## NiCuMoTi3 (I4/mmm, tetragonal)
r2SCAN results
remark: doubtful: the cell and its end members may not have kept one structure
enthalpy of mixing ΔH_mix from the P4/mmm end members Ti3MoCu2 and Ti3MoNi2: 2.649 meV atom⁻¹

## NiCu3Mo2Ti6 (I4mm, tetragonal)
LDA results
remark: doubtful: it includes the strain energy of another functional's geometry
enthalpy of mixing ΔH_mix from the P4/mmm end members Ti3MoCu2 and Ti3MoNi2: 2.670 meV atom⁻¹